First-principles data

Compound & Symmetry & System & Functional & Theoretical band gap [eV] \\
\hline
orthorhombic Y8C2BiSb3 & Amm2, orthorhombic & - & DFT-r2SCAN & 0.00 \\
CoCu & P-3m1 & at 10 GPa & DFT-r2SCAN & 0.00 \\